Simulation summary

1. RuTi3CN3 (No. 99): HISS calculated band gap 0.00 eV
2. RbTlIn2Se2 (P-1): LDA (VWN) calculated band gap 0.00 eV
3. wurtzite aluminum nitride, [0001], [1-100] shear strain component = +1.5%: r²SCANh calculated band gap 5.70 eV [experiment: unstrained AlN (wurtzite, P63mc): band gap = 6.3 eV (298 K)]
4. RhCuS2 (No. 166): HISS calculated band gap 2.23 eV
5. Al2CuPd (No. 123), fixed PdCuZn2 cell: rev-vdW-DF2 calculated band gap 0.00 eV
6. AgTlSe (Pnma), -2.4% biaxial strain in the (010) plane, other dimensions held: DFT (PBEsol) calculated band gap 0.31 eV
7. Y2SiMoO8 (No. 82), +1.2% (001) biaxial strain: HISS+SOC calculated band gap 4.36 eV
8. Al2AgAu (No. 123): SCAN calculated band gap 0.00 eV
9. Ag3Ge (No. 221): hybrid DFT (HSE06) calculated band gap 0.00 eV
10. MoCr2Nb2Ta (No. 65): SCAN calculated band gap 0.00 eV
11. GaAlN2 (No. 129), superlattice with a 2 + 2 repeat: DSH calculated band gap 3.95 eV
12. Ni4SnSiO8 (F-43m), at 2 GPa: LDA+U calculated band gap 2.13 eV